| compound | system | functional | remark | result |
|---|---|---|---|---|
| reaction Sc(MeCp)3* → Sc(cyclo[C(CH2)CHCHCHCH])(MeCp)2* + H* on Al/Sc-terminated Al3Sc(111) precovered with 2.0 (MeCp) per nm² | 2.03 nm² of surface per periodic cell | RPBE//rev-vdW-DF2 | the surface itself rearranges; any barrier to entering the layer is left out | apparent activation barrier, referenced to the gas-phase reactant 2.09 eV |
| the reaction Ni(CO)4* → Ni(CO)3* + CO* on Ni-terminated δ-Ni2Si(100) (axes b < a < c) precovered with 4.8 I per nm² | 1.05 nm² cell | rev-vdW-DF2 | this method missed its lab check on clean surfaces' barriers; the saddle has no imaginary mode on a rigid slab; the layer rearranges into a higher form than its reference, and a lower one may exist | apparent activation barrier, referenced to the gas-phase reactant -1.95 eV |
| Rh(CH<sub>2</sub>CHCH<sub>2</sub>)<sub>3</sub>(a) → Rh(CH<sub>2</sub>CHCH<sub>2</sub>)<sub>2</sub>(CH<sub>2</sub>CHCH)(a) + H(a) on the Rh(100) facet | - | RPBE//rev-vdW-DF2 | it probably has a faster way to split | apparent activation barrier, referenced to the gas-phase reactant -1.22 eV |
| formation of Ir(CO)<sub>3</sub>* and CH<sub>2</sub>CHCH<sub>2</sub>* from Ir(CH<sub>2</sub>CHCH<sub>2</sub>)(CO)<sub>3</sub>* on the (111) facet of Ir already carrying 3.1 CH<sub>2</sub>CHCH<sub>2</sub>* per nm² | 1.61 nm² of surface per periodic cell | RPBE//rev-vdW-DF2 | the barrier may be far too high, as the path may not begin at the reactant's lowest pose | apparent activation barrier, referenced to the gas-phase reactant 1.02 eV |
| RuCl2(CO)3* dissociation to RuCl(CO)3* + Cl* on Al/Ru(0001) with 13.8 Al atoms/nm² | supercell area of 1.02 nm² | rev-vdW-DF2 | this method missed its lab check on clean surfaces' barriers | apparent activation barrier, referenced to the gas-phase reactant -3.40 eV; ΔE<sub>TS</sub> relative to the clean surface (gas-phase reference for both) 1.41 eV |
| surface reaction HCOOH_ads → COOH_ads + H_ads on Mo(110) with 10.7 × 10¹⁴ cm⁻² of preadsorbed CO | 1.12 nm² of surface per periodic cell | RPBE//rev-vdW-DF2 | the barrier may be too high, as the path starts above the reactants' lowest state; any barrier to entering the layer is left out | apparent activation barrier, referenced to the gas-phase reactant 1.84 eV |
| SiBr<sub>3</sub>CH<sub>3</sub>* dissociation into SiBr<sub>3</sub>* + CH<sub>3</sub>* on ScSi(010) with a mixed Sc/Si termination (c < a < b) | - | r²SCAN+rVV10//rev-vdW-DF2 | the same calculation in rev-vdW-DF2 missed its lab check; it probably has a faster way to split; only an estimate, as no saddle converged; a reactant or product has no intact minimum | apparent activation barrier, referenced to the gas-phase reactant -1.38 eV |
| surface reaction SiHCl<sub>3</sub>(ads) → SiCl<sub>3</sub>(ads) + H(ads) on Ni/Si-terminated NiSi(111) initially covered with CH<sub>2</sub>CHCH<sub>2</sub> at 1.7 per nm² | 1.16 nm² of surface per periodic cell | RPBE//rev-vdW-DF2 | any barrier to entering the layer is left out | apparent activation barrier, referenced to the gas-phase reactant 0.70 eV |